{"compound": "glassy Ge₀.₂₅Si₀.₁₁Se₀.₆₄", "method": "r2SCAN+rVV10", "remark": "a learned potential made the glass; this method failed its lab check; its conductivities tend to be low", "Allen–Feldman thermal conductivity κ_AF at T = 100 K [W/mK]": 0.135, "Allen–Feldman thermal conductivity κ_AF at T = 150 K [W/mK]": 0.145, "Allen–Feldman thermal conductivity κ_AF at T = 200 K [W/mK]": 0.150, "Allen–Feldman thermal conductivity κ_AF at T = 250 K [W/mK]": 0.152, "Allen–Feldman thermal conductivity κ_AF at T = 400 K [W/mK]": 0.155, "Allen–Feldman thermal conductivity κ_AF at T = 500 K [W/mK]": 0.156}
{"compound": "amorphous Hf70La30 oxynitride with 50% N", "method": "r2SCAN+rVV10", "remark": "a learned potential made the glass; this method failed its lab check; its conductivities tend to be low", "Allen–Feldman thermal conductivity κ_AF at T = 100 K [W/mK]": 0.412, "Allen–Feldman thermal conductivity κ_AF at T = 150 K [W/mK]": 0.543, "Allen–Feldman thermal conductivity κ_AF at T = 200 K [W/mK]": 0.640, "Allen–Feldman thermal conductivity κ_AF at T = 250 K [W/mK]": 0.709, "Allen–Feldman thermal conductivity κ_AF at T = 400 K [W/mK]": 0.819, "Allen–Feldman thermal conductivity κ_AF at T = 500 K [W/mK]": 0.852}
{"compound": "amorphous SiAlOx (Si:Al = 53:47)", "method": "r2SCAN+rVV10", "remark": "a learned potential made the glass; this method failed its lab check; its conductivities tend to be low", "Allen–Feldman thermal conductivity κ_AF at T = 600 K [W/mK]": 1.18}
{"compound": "glassy In₀.₁₅Ge₀.₂₃Sb₀.₂₄Te₀.₃₈", "method": "r2SCAN+rVV10", "remark": "a learned potential made the glass; this method failed its lab check; its conductivities tend to be low", "Allen–Feldman thermal conductivity κ_AF at T = 100 K [W/mK]": 0.153, "Allen–Feldman thermal conductivity κ_AF at T = 150 K [W/mK]": 0.159, "Allen–Feldman thermal conductivity κ_AF at T = 200 K [W/mK]": 0.161, "Allen–Feldman thermal conductivity κ_AF at T = 250 K [W/mK]": 0.162, "Allen–Feldman thermal conductivity κ_AF at T = 400 K [W/mK]": 0.164, "Allen–Feldman thermal conductivity κ_AF at T = 500 K [W/mK]": 0.164}
{"compound": "glassy Ag₀.₂Ga₀.₁₉Ge₀.₂₇Se₀.₃₄", "method": "r2SCAN+rVV10", "remark": "a learned potential made the glass; this method failed its lab check; its conductivities tend to be low", "Allen–Feldman thermal conductivity κ_AF at T = 600 K [W/mK]": 0.257}
{"compound": "glassy AlOxNy (O:N = 61:39)", "method": "r2SCAN+rVV10", "remark": "a learned potential made the glass; this method failed its lab check; its conductivities tend to be low", "Allen–Feldman thermal conductivity κ_AF at T = 100 K [W/mK]": 0.567, "Allen–Feldman thermal conductivity κ_AF at T = 150 K [W/mK]": 0.918, "Allen–Feldman thermal conductivity κ_AF at T = 200 K [W/mK]": 1.19, "Allen–Feldman thermal conductivity κ_AF at T = 250 K [W/mK]": 1.38, "Allen–Feldman thermal conductivity κ_AF at T = 400 K [W/mK]": 1.72, "Allen–Feldman thermal conductivity κ_AF at T = 500 K [W/mK]": 1.82}
{"compound": "glassy Hf₀.₇₆Ge₀.₂₄O₂", "method": "r2SCAN+rVV10", "remark": "a learned potential made the glass; this method failed its lab check; its conductivities tend to be low", "Allen–Feldman thermal conductivity κ_AF at T = 100 K [W/mK]": 0.363, "Allen–Feldman thermal conductivity κ_AF at T = 150 K [W/mK]": 0.494, "Allen–Feldman thermal conductivity κ_AF at T = 200 K [W/mK]": 0.595, "Allen–Feldman thermal conductivity κ_AF at T = 250 K [W/mK]": 0.670, "Allen–Feldman thermal conductivity κ_AF at T = 400 K [W/mK]": 0.797, "Allen–Feldman thermal conductivity κ_AF at T = 500 K [W/mK]": 0.837}
{"compound": "amorphous Hf79La21 oxide", "method": "r2SCAN+rVV10", "remark": "a learned potential made the glass; this method failed its lab check; its conductivities tend to be low", "Allen–Feldman thermal conductivity κ_AF at T = 600 K [W/mK]": 0.925}
{"compound": "glassy C-H (28 at.% H, balance C, ρ = 2.044 g/cm³)", "method": "r2SCAN+rVV10", "remark": "a learned potential made the glass; this method failed its lab check; its conductivities tend to be low", "Allen–Feldman thermal conductivity κ_AF at T = 600 K [W/mK]": 1.89}
{"compound": "amorphous Al63Hf16Zr16Si5 oxide", "method": "r2SCAN+rVV10", "remark": "a learned potential made the glass; this method failed its lab check; its conductivities tend to be low", "Allen–Feldman thermal conductivity κ_AF at T = 100 K [W/mK]": 0.429, "Allen–Feldman thermal conductivity κ_AF at T = 150 K [W/mK]": 0.653, "Allen–Feldman thermal conductivity κ_AF at T = 200 K [W/mK]": 0.827, "Allen–Feldman thermal conductivity κ_AF at T = 250 K [W/mK]": 0.958, "Allen–Feldman thermal conductivity κ_AF at T = 400 K [W/mK]": 1.18, "Allen–Feldman thermal conductivity κ_AF at T = 500 K [W/mK]": 1.25}
{"compound": "glassy Si₀.₁₁C₀.₅₉O₀.₁H₀.₂ (ρ = 2.711 g/cm³)", "method": "r2SCAN+rVV10", "remark": "a learned potential made the glass; the glass is under strong stress; this method failed its lab check; its conductivities tend to be low", "Allen–Feldman thermal conductivity κ_AF at T = 600 K [W/mK]": 1.83}
{"compound": "glassy Si₀.₇₆P₀.₂₄O₂.₁₂", "method": "r2SCAN+rVV10", "remark": "a learned potential made the glass; this method failed its lab check; its conductivities tend to be low", "Allen–Feldman thermal conductivity κ_AF at T = 100 K [W/mK]": 0.460, "Allen–Feldman thermal conductivity κ_AF at T = 150 K [W/mK]": 0.636, "Allen–Feldman thermal conductivity κ_AF at T = 200 K [W/mK]": 0.759, "Allen–Feldman thermal conductivity κ_AF at T = 250 K [W/mK]": 0.849, "Allen–Feldman thermal conductivity κ_AF at T = 400 K [W/mK]": 1.01, "Allen–Feldman thermal conductivity κ_AF at T = 500 K [W/mK]": 1.07}
{"compound": "glassy Sb₀.₁₃Te₀.₃₇Se₀.₂₃S₀.₂₇", "method": "r2SCAN+rVV10", "remark": "a learned potential made the glass; this method failed its lab check; its conductivities tend to be low", "Allen–Feldman thermal conductivity κ_AF at T = 600 K [W/mK]": 0.145}
{"compound": "glassy SiYBOxNy (Si:Y:B = 77:18:5, O:N = 57:43)", "method": "r2SCAN+rVV10", "remark": "a learned potential made the glass; this method failed its lab check; its conductivities tend to be low", "Allen–Feldman thermal conductivity κ_AF at T = 100 K [W/mK]": 0.387, "Allen–Feldman thermal conductivity κ_AF at T = 150 K [W/mK]": 0.572, "Allen–Feldman thermal conductivity κ_AF at T = 200 K [W/mK]": 0.710, "Allen–Feldman thermal conductivity κ_AF at T = 250 K [W/mK]": 0.813, "Allen–Feldman thermal conductivity κ_AF at T = 400 K [W/mK]": 0.998, "Allen–Feldman thermal conductivity κ_AF at T = 500 K [W/mK]": 1.06}
{"compound": "glassy La₀.₃₉Hf₀.₃₃Zr₀.₂₈O₁.₈₀₅", "method": "r2SCAN+rVV10", "remark": "a learned potential made the glass; this method failed its lab check; its conductivities tend to be low", "Allen–Feldman thermal conductivity κ_AF at T = 100 K [W/mK]": 0.410, "Allen–Feldman thermal conductivity κ_AF at T = 150 K [W/mK]": 0.560, "Allen–Feldman thermal conductivity κ_AF at T = 200 K [W/mK]": 0.666, "Allen–Feldman thermal conductivity κ_AF at T = 250 K [W/mK]": 0.740, "Allen–Feldman thermal conductivity κ_AF at T = 400 K [W/mK]": 0.850, "Allen–Feldman thermal conductivity κ_AF at T = 500 K [W/mK]": 0.883}
{"compound": "glassy Ta₀.₅₈Ga₀.₄₂O₂.₀₈", "method": "r2SCAN+rVV10", "remark": "a learned potential made the glass; this method failed its lab check; its conductivities tend to be low", "Allen–Feldman thermal conductivity κ_AF at T = 100 K [W/mK]": 0.357, "Allen–Feldman thermal conductivity κ_AF at T = 150 K [W/mK]": 0.477, "Allen–Feldman thermal conductivity κ_AF at T = 200 K [W/mK]": 0.562, "Allen–Feldman thermal conductivity κ_AF at T = 250 K [W/mK]": 0.625, "Allen–Feldman thermal conductivity κ_AF at T = 400 K [W/mK]": 0.734, "Allen–Feldman thermal conductivity κ_AF at T = 500 K [W/mK]": 0.771}
{"compound": "glassy Y₀.₄₉Hf₀.₂₈Ta₀.₂₃O₁.₈₇", "method": "r2SCAN+rVV10", "remark": "a learned potential made the glass; this method failed its lab check; its conductivities tend to be low", "Allen–Feldman thermal conductivity κ_AF at T = 100 K [W/mK]": 0.415, "Allen–Feldman thermal conductivity κ_AF at T = 150 K [W/mK]": 0.568, "Allen–Feldman thermal conductivity κ_AF at T = 200 K [W/mK]": 0.679, "Allen–Feldman thermal conductivity κ_AF at T = 250 K [W/mK]": 0.757, "Allen–Feldman thermal conductivity κ_AF at T = 400 K [W/mK]": 0.879, "Allen–Feldman thermal conductivity κ_AF at T = 500 K [W/mK]": 0.916}
{"compound": "amorphous Si66Zr22Al12 oxynitride with 66% N", "method": "r2SCAN+rVV10", "remark": "a learned potential made the glass; this method failed its lab check; its conductivities tend to be low", "Allen–Feldman thermal conductivity κ_AF at T = 100 K [W/mK]": 0.406, "Allen–Feldman thermal conductivity κ_AF at T = 150 K [W/mK]": 0.622, "Allen–Feldman thermal conductivity κ_AF at T = 200 K [W/mK]": 0.787, "Allen–Feldman thermal conductivity κ_AF at T = 250 K [W/mK]": 0.911, "Allen–Feldman thermal conductivity κ_AF at T = 400 K [W/mK]": 1.13, "Allen–Feldman thermal conductivity κ_AF at T = 500 K [W/mK]": 1.21}
{"compound": "amorphous Al48Zr31La21 oxide", "method": "r2SCAN+rVV10", "remark": "a learned potential made the glass; this method failed its lab check; its conductivities tend to be low", "Allen–Feldman thermal conductivity κ_AF at T = 600 K [W/mK]": 1.09}
{"compound": "glassy In₀.₁₁Sn₀.₀₇Te₀.₃Se₀.₅₂", "method": "r2SCAN+rVV10", "remark": "a learned potential made the glass; this method failed its lab check; its conductivities tend to be low", "Allen–Feldman thermal conductivity κ_AF at T = 100 K [W/mK]": 0.140, "Allen–Feldman thermal conductivity κ_AF at T = 150 K [W/mK]": 0.146, "Allen–Feldman thermal conductivity κ_AF at T = 200 K [W/mK]": 0.149, "Allen–Feldman thermal conductivity κ_AF at T = 250 K [W/mK]": 0.150, "Allen–Feldman thermal conductivity κ_AF at T = 400 K [W/mK]": 0.152, "Allen–Feldman thermal conductivity κ_AF at T = 500 K [W/mK]": 0.152}
{"compound": "glassy Ge₀.₂Sb₀.₂₆Se₀.₀₅S₀.₄₉", "method": "r2SCAN+rVV10", "remark": "a learned potential made the glass; this method failed its lab check; its conductivities tend to be low", "Allen–Feldman thermal conductivity κ_AF at T = 600 K [W/mK]": 0.181}
{"compound": "glassy Ti₀.₅₆Ta₀.₃₇Lu₀.₀₇O₂.₁₅", "method": "r2SCAN+rVV10", "remark": "a learned potential made the glass; this method failed its lab check; its conductivities tend to be low", "Allen–Feldman thermal conductivity κ_AF at T = 600 K [W/mK]": 0.999}
{"compound": "amorphous H35C27B20N18 at 2.820 g/cm³", "method": "r2SCAN+rVV10", "remark": "a learned potential made the glass; the glass is under strong stress; this method failed its lab check; its conductivities tend to be low", "Allen–Feldman thermal conductivity κ_AF at T = 100 K [W/mK]": 0.455, "Allen–Feldman thermal conductivity κ_AF at T = 150 K [W/mK]": 0.842, "Allen–Feldman thermal conductivity κ_AF at T = 200 K [W/mK]": 1.21, "Allen–Feldman thermal conductivity κ_AF at T = 250 K [W/mK]": 1.53, "Allen–Feldman thermal conductivity κ_AF at T = 400 K [W/mK]": 2.22, "Allen–Feldman thermal conductivity κ_AF at T = 500 K [W/mK]": 2.50}
{"compound": "glassy Sn₀.₀₇Sb₀.₅₅Se₀.₃₈", "method": "r2SCAN+rVV10", "remark": "a learned potential made the glass; this method failed its lab check; its conductivities tend to be low", "Allen–Feldman thermal conductivity κ_AF at T = 100 K [W/mK]": 0.169, "Allen–Feldman thermal conductivity κ_AF at T = 150 K [W/mK]": 0.178, "Allen–Feldman thermal conductivity κ_AF at T = 200 K [W/mK]": 0.181, "Allen–Feldman thermal conductivity κ_AF at T = 250 K [W/mK]": 0.183, "Allen–Feldman thermal conductivity κ_AF at T = 400 K [W/mK]": 0.185, "Allen–Feldman thermal conductivity κ_AF at T = 500 K [W/mK]": 0.185}